Calculated properties

Crystal	Case	Method	Remark	Initial-state Ga 1s binding-energy shift (relative to its element's mean in the defect-free film) [eV]	Initial-state Ga 1s binding-energy shift (relative to the same atom without the defect) [eV]
a-InGaZnO4 at a low density of 5.24 g/cm³	Ga atom (bonded to 4 O; 3.42 Å from the defect) at an O vacancy holding two H (charge +2; as one H on metal and a hydroxyl; the missing O was bonded to 2 Ga and 2 Zn; nearest metals Ga at 1.8 Å, Ga at 1.9 Å, Zn at 2.6 Å, Zn at 3.4 Å and Zn at 3.6 Å)	r2SCAN	not checked against measurements; a learned potential made the glass; includes a lasting rearrangement of the glass; without the cell's charged background, about 0.2 eV higher per unit of positive charge; with the core hole its sign may differ	-0.47	-0.14